Simulation summary

At the rev-vdW-DF2 with HSE06 band edges level, Pb_Ge in Ge1 Si3 in P-4m2, #115 (ordered alloy, elemental reference states for all atomic chemical potentials) (remark: not checked against measurements) shows an E_form (E_F at midgap) of 1.51 eV and a stable charge state q at midgap E_F of 0.00 e.

At the ωB97M-V//ωB97X-D3(BJ) level, the gas-phase dissociation GaMe2I⁻ → GaMe2⁻ + I (remark: not checked against measurements) shows a 0 K dissociation energy of 3.02 eV.

According to ωB97M-V//ωB97X-D3(BJ), the gas-phase dissociation Si(CF3)4⁺ → Si(CF3)3⁺ (rearranged) + CF3 (remark: not checked against measurements; the ion is at best metastable) has a 0 K dissociation energy of -1.77 eV.

According to optB88-vdW//r²SCAN+rVV10, the reaction O-[C3H9Si]* + Mo(NtBu)2(NMe2)2 → O-Mo(NtBu)2(NMe2)* + [C3H9Si]NMe2 (Mo(NtBu)2(NMe2)2 = bis(tert-butylimido)bis(dimethylamido)molybdenum) at a full inhibitor layer of (dimethylamino)trimethylsilane (bound by SiMe3(NMe2) + H* → SiC3H9* + C2H7N; 2.7 per nm²), less one molecule per cell, on amorphous Al2O3 with 7.2 OH/nm² (A = 1.11 nm² per cell) (remark: not checked against measurements; crowded by its periodic images; one patch of a glass that a learned potential made; the slab has a lower form) has an activation energy E_a referenced to the adsorbed state of 1.76 eV.